First-principles data

The 193Ir Mössbauer spectrum of NiIr$_{3}$ (space group I4/mmm, tetragonal) was studied in DFT (r2SCAN), where its average isomer shift relative to Ir metal equals 0.31 mm/s.